Computed values

Task: estimate the hybrid DFT (HSE06) result for an O vacancy near the interface of amorphous HfO2 on amorphous InGaZnO4 (2.8 Å into the amorphous InGaZnO4 from interface 2, at a site bonded to 1 Ga + 2 In + 1 Zn) (remark: one site in one model; the defect moves or rebonds away from this site).
Answer: net spin magnetic moment in charge state +2 0.00 μ_B and d_min(Ga-In) across the vacancy, q = +2 3.19 Å

Q: What does DFT (r2SCAN) give for a Si dangling bond (backed by three Si, a centre of the Pb family) with N in place of the Si near the interface of SiO₂ on Si₀.₇₅Ge₀.₂₅(110) pseudomorphic to Si (0.8 Å from interface 2 on the Si₀.₇₅Ge₀.₂₅ side) (remark: one site in one model; shallow levels aren't counted)?
A: The stable charge state q for EF anywhere in the Si₀.₇₅Ge₀.₂₅ band gap is 0.00 e.

Task: estimate the DFT (r2SCAN) result for a Zn atom (bonded to 4 O; to 3 O without the defect; 3.63 Å from the defect) at an O vacancy holding one H (charge -1; as H on metal; the missing O was bonded to 4 Zn; nearest metals Zn at 1.8 Å, Zn at 1.8 Å, Zn at 2.2 Å, Zn at 2.7 Å and Zn at 3.3 Å) in amorphous Ga-Zn oxide (Ga:Zn = 1:5) (remark: such values missed their lab check; a learned potential made the glass; metals trap two of the electrons, and in HSE06 such forms are almost never as stable as charge +1).
Answer: QCC C_Q for Zn-67 21.8 MHz and η (EFG) 0.14

Task: estimate the ωB97M-V//r2SCAN+rVV10 result for O₃ on the fluorinated (111) surface of bixbyite In₂O₃ carrying 3.4 bridging F atoms per nm² (molecular adsorption, coverage 0.56 nm⁻²) (remark: not checked against measurements).
Answer: E_ads (negative for stable adsorption) -0.47 eV

Task: estimate the DFT (r2SCAN) result for cleavage along a (111) plane decorated with O interstitials in cubic Cu (copper) [Fm3̄m, cubic] (O coverage 4.52 atoms nm⁻² or 1 per 4 primitive 1×1 cells, no net cell charge, cleavage through a 2.06 Å interlayer gap).
Answer: traction at a rigid opening displacement of 2.2 Å 2.39 GPa

Task: estimate the HSE06 on r2SCAN geometries result for a Zn atom (bonded to 3 O; 3.21 Å from the defect) at an O vacancy (charge +2; the missing O was bonded to 2 In and 1 Zn; nearest metals Zn at 2.8 Å, In at 2.9 Å, Zn at 3.2 Å, In at 3.3 Å and Ga at 3.6 Å) in amorphous InGaZnO4 of low density (5.53 g/cm³) (remark: such values missed their lab check; a learned potential made the glass).
Answer: QCC C_Q for Zn-67 48.2 MHz

Q: What does LAK on r2SCAN geometries give for an In atom (bonded to 5 O; to 6 O without the defect; 3.88 Å from the defect) at an O vacancy holding one H (charge +1; as H on metal; the missing O was bonded to 1 In, 1 Ga and 1 Zn; nearest metals Ga at 2.0 Å, Zn at 2.0 Å, In at 2.2 Å, In at 3.2 Å and In at 3.3 Å) in amorphous oxide with a metal composition of In:Ga:Zn = 4:2:3 (remark: such values missed their lab check, which had only other elements; a learned potential made the glass; includes a lasting rearrangement of the glass)?
A: The C_Q(¹¹⁵In) is 112 MHz.

Task: estimate the r2SCAN+rVV10 result for the reaction EtOH → OEt* + H* (by O-H scission; EtOH = ethanol) on clean Mo(110) (1.12 nm² supercell) (remark: this method missed its lab check on barriers).
Answer: activation energy from the adsorbed state 0.26 eV and TS energy relative to separated reactants -0.83 eV

Q: What does scalar-relativistic r2SCAN give for an isolated pair of neutral Cl and Ba atoms (lowest electronic state found, positive if the Ba end is positive)?
A: The dipole moment μ at an interatomic distance of 1.2 Å is 1.37 D, the dipole moment μ at an interatomic distance of 1.3 Å is 1.31 D, the dipole moment μ at an interatomic distance of 1.4 Å is 0.14 D, the dipole moment μ at an interatomic distance of 1.5 Å is -2.08 D, the dipole moment μ at an interatomic distance of 1.6 Å is -1.29 D and the dipole moment μ at an interatomic distance of 1.8 Å is 0.28 D.

Task: estimate the HSE06 on r2SCAN geometries result for an In atom (bonded to 5 O and 1 H; to 5 O without the defect; 1.92 Å from the defect) at interstitial H (charge -1; as H on metal; nearest metals In at 1.8 Å, In at 1.9 Å, Ga at 2.8 Å, Ga at 3.2 Å and In at 3.5 Å) in a-In-Ga-O (cation ratio In:Ga = 3:1) (remark: such values missed their lab check, which had only other elements; a learned potential made the glass; usually not the lowest form at this charge).
Answer: C_Q(¹¹⁵In) 317 MHz

Q: What does TASK on r2SCAN geometries give for hexagonal ZnO (P63mc) in which Ga substitutes for 1.39% of the Zn (dopant concentration 5.9×10²⁰ cm⁻³) (periodic neutral impurities, r2SCAN lattice of the undoped host, spin-orbit coupling neglected) (remark: not checked against measurements)?
A: The penetration of the Fermi level into the conduction band of the impurity-free host with as many electrons in a uniform positive background is 0.793 eV.

Q: What does r2SCAN + transition-state theory with a kT/h prefactor give for O vacancy in the vicinity of the a-InGaZnO₄/a-SiO₂ interface (6.3 Å into the amorphous InGaZnO4 from interface 2, total charge +1, reaction: H in the O vacancy → the vacancy + H on a nearby anion) (remark: one path at one site in one model; not checked against measurements)?
A: The log₁₀ of the forward reaction rate (s⁻¹) including zero-point energy at 125 °C is -3.9, the log₁₀ of the forward reaction rate (s⁻¹) including zero-point energy at 400 °C is 3.2, the log10 of the ZPE-corrected reverse rate constant in s⁻¹ at 125 °C is 6.1 and the log10 of the ZPE-corrected reverse rate constant in s⁻¹ at 400 °C is 9.1.

Task: estimate the one-shot HSE06 on r2SCAN+rVV10 orbitals and geometries result for an unsupported (1̄11) nanosheet comprising 6 cationic layers of m-HfO₂ (P21/c) (bare, defects per 44 Å²: 2 Gd on Hf and 1 V_O, dopant position: cation layer 2 (surface = 1)) (remark: not checked against measurements).
Answer: doping reaction energy (reactant: bixbyite Gd₂O₃, by-product: monoclinic HfO₂) 0.452 eV per Gd

Q: What does rev-vdW-DF2 give for SiI2N(C(CH3)(NCH(CH3)2))(CH(CH3)2) adsorbed on Ni-terminated δ-Ni2Si(100) (axes b < a < c) (remark: this method missed its lab check)?
A: The formation energy with gas-phase CH₄, NH₃, SiH₄, HI and H₂ molecules as reference is 2.10 eV.

Task: estimate the HSE06 on r2SCAN+rVV10 geometries result for P21/c Hf₀.₅Zr₀.₅O₂ with 6.25% of the cations replaced by Si (in-plane cell vectors of the polar phase's (001) plane scaled by 0% biaxial strain, own orientation of lowest energy, one special quasi-random Hf₁₅Zr₁₅Si₂O₆₄ cell) (remark: not checked against measurements; the monoclinic phase is strongly distorted).
Answer: calculated band-gap energy (counting any defect levels) 5.63 eV

Q: What does rev-vdW-DF2 give for the elementary step SiH₂N(CH₃)₂* → N(CH₃)₂* + SiH₂* on CoSi(100) with mixed Co/Si termination (remark: further bonds break past the saddle)?
A: The N-Si separation at the saddle point for the dissociating bond is 2.97 Å, the ν_imag of the transition state (magnitude, slab frozen) is 182 cm^-1, the q_ads(TS), net Bader charge is -0.07 e and the ZPVE correction to the forward barrier height is -0.12 eV.

Q: What does RPBE ΔSCF on r2SCAN+rVV10 geometries give for an F atom (bonded to Mo, and to Co of the surface; one of 3 alike) of intact adsorbed MoF6 on clean Co(0001) (adsorption density 1.19 nm⁻²) (remark: its lab check passed, but had no case like this; at best metastable, as a reacted form is lower)?
A: The F 1s binding energy (referenced to the Fermi level, calibrated to one measured line) is 684.01 eV.

Q: What does LAK on r2SCAN geometries give for an O atom (bonded to 1 Ga and 2 Zn; 3.90 Å from the defect) at interstitial H (charge +1; as a hydroxyl; nearest metals Ga at 2.4 Å, Zn at 2.4 Å, Zn at 2.6 Å, Ga at 3.2 Å and Zn at 3.4 Å) in amorphous oxide with a metal composition of In:Ga:Zn = 1:3:6 (remark: such values missed their lab check; a learned potential made the glass)?
A: The C_Q(¹⁷O) is 4.46 MHz.

Q: What does transition-state theory with Eckart tunneling on PW6B95-D3(BJ)//ωB97X-D3(BJ) give for the gas-phase silylation TaF5 + SiH4 → Ta(SiH3)F4 + HF (remark: not checked against measurements)?
A: The log10 of the high-pressure-limit rate constant (cm³ molecule⁻¹ s⁻¹) at 100 °C is -37.9, the log10 of the high-pressure-limit rate constant (cm³ molecule⁻¹ s⁻¹) at 200 °C is -32.4, the log10 of the high-pressure-limit rate constant (cm³ molecule⁻¹ s⁻¹) at 300 °C is -28.8 and the log10 of the high-pressure-limit rate constant (cm³ molecule⁻¹ s⁻¹) at 400 °C is -26.3.

Task: estimate the DFT (r2SCAN) result for an extra Li atom in borosilicate glass with four B to 15 Si (charge q = 0, average of all cells) (remark: not checked against measurements; the glass is a bond-switching model; charge or spin leaves the guest in some cells; a lower path may be missing).
Answer: migration barrier over 10 Å from the lowest-energy site 1.14 eV

Task: estimate the r2SCAN+rVV10 result for PCl3 adsorbed on bare NiAl(110) (coverage 1.08 per nm², reacted: split into P (on Al and Ni) and 3 × Cl (on Al and Ni), 3 P-Cl bonds opened) (remark: this method missed its lab check; other products may be lower).
Answer: E_ads for reactive adsorption from the gas phase (negative if exothermic) -4.36 eV

Task: estimate the r2SCAN+rVV10 result for O-covered Al(100) at a coverage of 3.1 O atoms/nm², starting from the clean surface (1.27 nm² surface cell) (remark: a rebuilt layer, which a real surface needn't reach).
Answer: initial mean Bader charge of surface Al later bonded to 1 added O 0.00 e, post-modification mean Bader charge of surface Al bound to 1 added O 0.63 e, ⟨d(Al–Al)⟩ of the intact back bonds before modification for surface Al bonded to 1 of the added O atoms 2.838 Å and ⟨d(Al–Al)⟩ of the intact back bonds after modification for surface Al bonded to 1 of the added O atoms 2.938 Å

Task: estimate the ωB97X-D3(BJ) result for gaseous Al(MeCp)Me2⁺ (doublet, cation of: dimethyl(methylcyclopentadienyl)aluminium).
Answer: zero-point energy 4.978 eV

Q: What does DFT (r2SCAN) give for tetragonal (P42/nmc) HfO2 (clamped to the polar phase's (001) plane at -2% biaxial strain, in its own lowest orientation) (remark: the same calculation in r2SCAN+rVV10 missed its lab check; functionals disagree widely)?
A: The mean static relative permittivity at constant strain is 110.6, the out-of-plane static dielectric constant at fixed strain, with the fourfold axis along the film normal is 16.4, the smallest principal value of εr^S (static) is 16.4, the intermediate principal clamped static permittivity ε^S is 116.6 and the largest principal static dielectric constant at fixed strain is 198.8.

Q: What does transition-state theory on rev-vdW-DF2//r2SCAN+rVV10 give for the reaction Hf(NEtMe)4 → C12H31HfN4* + H* (by C-H scission; Hf(NEtMe)4 = tetrakis(ethylmethylamido)hafnium) at a full inhibitor layer of (dimethylamino)trimethylsilane (bound by SiMe3(NMe2) → SiC5H14N* + ½ H2; 1.9 per nm²) on bare Ru(0001) (1.57 nm² cell, gas at 10 Pa) (remark: not checked against measurements; an unconfirmed saddle; the inhibitors move aside, over an unknown barrier; with estimated vibrations)?
A: The Arrhenius activation energy for reaction from the adsorbed state (250 °C) is 0.64 eV, the log10(k/s⁻¹) from the adsorbed state at 250 °C is 3.6, the log kb (base 10, backward reaction, s⁻¹) at 250 °C is 5.5 and the log10 γ (γ = reaction probability per collision) at 250 °C is -12.1.

Task: estimate the r2SCAN+rVV10 result for the reaction Ru(C6H6)(chd) → RuC12H14(H)* (in which its Ru-C bond parts, with what it took from the surface in brackets; Ru(C6H6)(chd) = (benzene)(1,3-cyclohexadiene)ruthenium) on Si(100)-(2×1):H with one H per dimer atom (1.18 nm² supercell).
Answer: dTS(Ru–C) of the bond cleaved in the reaction 2.85 Å and lower bound on ν_imag of the transition state 139 cm^-1

Q: What does DFT (PBEsol) give for B in an interstitial position in monoclinic ordered Hf₀.₅Zr₀.₅O₂ [Pc, monoclinic] (ordered alloy, at the energy minimum of the migration path) (remark: a rival form or path lies close; not checked against measurements)?
A: The relaxation volume for q = -1, EF at the VBM is 6.9 Å^3 and the relaxation volume in charge state -1 with the Fermi level at the conduction band minimum is 4.7 Å^3.

Q: What does DFT (r2SCAN) give for a vacancy of O next to a vacancy of O in wurtzite BeO [P63mc] (in its lowest form at each charge) (remark: not checked against measurements)?
A: The relaxation volume for q = +1, EF at the VBM is -0.3 Å^3, the relaxation volume in charge state +1 with the Fermi level at the conduction band minimum is 7.6 Å^3, the strain derivative of the defect formation energy, dE_f/dε, for biaxial tension in the (001) plane, q = +1, EF at the VBM is 64 meV/%, the strain derivative of the defect formation energy for uniaxial stress along [100] (tensile strain positive), charge state +1, EF at the VBM, minimum over defect orientations is 18 meV/% and the upper limit over orientations of the formation energy vs. tensile strain slope, uniaxial stress along [100], charge +1, Fermi energy at the valence band edge is 27 meV/%.

Task: estimate the DFT (r2SCAN) result for tetragonal B2 C2 Lu1 [P4/mbm, tetragonal] (r2SCAN lattice parameters and atomic positions).
Answer: areal ballistic conductance for transport normal to the (001) plane 0.537 ×10¹⁵ S/m², areal ballistic conductance for transport normal to the (100) plane 0.488 ×10¹⁵ S/m², areal ballistic conductance for transport normal to the (110) plane 0.492 ×10¹⁵ S/m², areal ballistic conductance for transport normal to the (101) plane 0.495 ×10¹⁵ S/m² and areal ballistic conductance for transport normal to the (111) plane 0.494 ×10¹⁵ S/m²

Task: estimate the DFT (LDA) result for wurtzite-type ZnO with magnesium substituted on 50% of the cation sites (film orientation (0001), 0% biaxial strain, single quasi-random Zn₂₄Mg₂₄O₄₈ supercell, lowest unconstrained path located for switching 48 formula units) (remark: not checked against measurements).
Answer: polarization reversal barrier 58.4 meV per formula unit

Q: What does r2SCAN+rVV10 give for ZrO₂ in the polar orthorhombic phase (space group Pca2_1, No. 29) with uncompensated V_O on 1.56% of O sites ((111) thin film biaxially strained by -2%, Zr₃₂O₆₃ simulation cell, single-domain state, x_1 along the long axis, x_3 along P measured from fluorite) (remark: not checked against measurements)?
A: The effective thin-film piezoelectric coefficient d33,f (substrate-clamped, along the surface normal) is -3.50 pm/V.

Task: estimate the HSE06 (partly with r2SCAN force constants) + T-matrix and Boltzmann transport result for a Nb-on-Si substitution in 3C-silicon carbide (+1 charge state, excluding phonon scattering by free carriers) (remark: the same calculation in r2SCAN missed its lab check on dopants that give free carriers; the defect's scattering is probably a little low; may not be converged in the phonon mesh; from a small supercell, whose images affect the defect strongly).
Answer: lattice thermal conductivity at 300 K for a defect concentration of 1 × 10¹⁷ cm⁻³ 537 W/(m K), lattice thermal conductivity κL (300 K, 1e18 defects/cm³) 509 W/(m K), phonon thermal conductivity at 300 K and a defect density of 1 × 10¹⁹ cm⁻³ 400 W/(m K) and κph (T = 300 K, N_def = 1 × 10²⁰ cm⁻³) 215 W/(m K)